{"formula": "LiSb", "sg": "P4/mmm", "case": "neutral H interstitial, 32-atom cell, Li-rich", "xc": "LDA", "remark": "doubtful", "defect formation energy [eV]": 0.42}
{"formula": "Li4Cd2PbSn", "sg": "#166", "case": "neutral lithium vacancy (14-fold site), supercell size: 32 atoms, reference: pure elements", "xc": "PET-OMAD-S (machine-learned potential)", "defect formation energy [eV]": 0.94}